We ran rVV10 on MgTi5 in P-6m2 (remark: doubtful: it includes the strain energy of another functional's geometry) and found that its formation energy per atom is 0.06 eV/atom.
We ran LDA on rhombohedral InScO3 in R3c, no. 161 and found that its formation energy per atom is -2.88 eV/atom.
When orthorhombic SrSnO2 in Pmmn, no. 59 is calculated with HSE06, the formation energy per atom is -2.01 eV/atom.
When hexagonal Ba2NiAuAs2 in P-6m2, no. 187 is calculated with PBEsol, the formation energy per atom is -0.80 eV/atom.
When antiperovskite Co3InN is calculated with r²SCAN+rVV10, the formation energy per atom is -0.05 eV/atom.
When triclinic RbLi2BiBr3Cl3 in P1, no. 1 is calculated with PET-OMat-S (machine-learned potential), the formation energy per atom is -1.57 eV/atom.
When monoclinic PbCd3Zn2Se6 in Cm, no. 8 is calculated with HSE06, the formation energy per atom is -0.71 eV/atom.
We ran SevenNet-0 (machine-learned potential) on tetragonal Mg6CdO7 in I4/mmm, no. 139 and found that its formation energy per atom is -2.43 eV/atom.
We ran MACE-MPA-0 (machine-learned potential) on Ru3Rh2Ag in P3m1 and found that its formation energy per atom is 0.17 eV/atom.
When CaZnSi in P63/mmc is calculated with r2SCAN, the formation energy per atom is -0.53 eV/atom.
We ran PET-OMAD-S (machine-learned potential) on Al2B4N3P3 in C222 and found that its formation energy per atom is -0.46 eV/atom.
We ran LDA on TiSn2O6 in P-31m and found that its formation energy per atom is -2.40 eV/atom.
We ran PBEsol on trigonal SrYAu2Ga2 in P-3m1, no. 164 and found that its formation energy per atom is -0.78 eV/atom.
When ZrNiCuSi2 in I-4m2 is calculated with MACE-MPA-0 (machine-learned potential), the formation energy per atom is -0.67 eV/atom.
We ran PBEsol on cubic MgIn2ZnF6 in Fm-3m, no. 225 and found that its formation energy per atom is -2.35 eV/atom.
We ran PET-MAD-S 1.6+D3(BJ) (machine-learned potential) on monoclinic Al2Ga2TeSSe4 in Pm, no. 6 and found that its formation energy per atom is -0.78 eV/atom.
We ran r2SCAN on Rh4Bi4SeS3 in R3 and found that its formation energy per atom is -0.49 eV/atom.
We ran HSE06 on rhombohedral CuAl2Ga3O8 in R3m, no. 160 and found that its formation energy per atom is -2.11 eV/atom.
When tetragonal MgCdRh2N2 in P4/mmm, no. 123 is calculated with AM05 (remark: doubtful: it includes the strain energy of another functional's geometry), the formation energy per atom is 0.13 eV/atom.
When tetragonal Y3Pt2Ga in P4/mmm, no. 123 is calculated with HSE06, the formation energy per atom is -1.12 eV/atom.
When tetragonal CuGaSnTe4 in I-4, no. 82 is calculated with r2SCAN, the formation energy per atom is -0.27 eV/atom.
When tetragonal Hf4Mn in I4/m, no. 87 is calculated with PET-OMat-S (machine-learned potential), the formation energy per atom is -0.06 eV/atom.
We ran HSE06 on rhombohedral Sc3C2 in R-3c, no. 167 and found that its formation energy per atom is -0.55 eV/atom.
We ran r²SCAN+D3(BJ) on orthorhombic K3Br2Cl in Cmcm, no. 63 (remark: doubtful: it includes the strain energy of another functional's geometry) and found that its formation energy per atom is -2.17 eV/atom.
When Zr2InN in R-3m is calculated with rev-vdW-DF2, the formation energy per atom is -1.19 eV/atom.
When monoclinic In3Al2N3P2 in Cm, no. 8 is calculated with r2SCAN, the formation energy per atom is -0.45 eV/atom.
We ran WC on tetragonal VZrTa2Ge2 in I4mm, no. 107 (remark: doubtful: it includes the strain energy of another functional's geometry) and found that its formation energy per atom is -0.37 eV/atom.
We ran PBEsol on monoclinic SnSiGe3O9 in C2, no. 5 and found that its formation energy per atom is -1.83 eV/atom.
We ran HSE06+D3(BJ) on Re4S3Se5 in P3m1 and found that its formation energy per atom is -0.25 eV/atom.
We ran N12 on Ti6Ga2O in P-3m1 and found that its formation energy per atom is -0.95 eV/atom.
When orthorhombic SrN6 in Fddd, no. 70 is calculated with SG4, the formation energy per atom is -0.22 eV/atom. In the lab, it shows a formation enthalpy of 7.2 kJ/mol (298 K).
We ran PET-OMAD-S (machine-learned potential) on tetragonal SrCaAg2 in P4/mmm, no. 123 and found that its formation energy per atom is -0.25 eV/atom.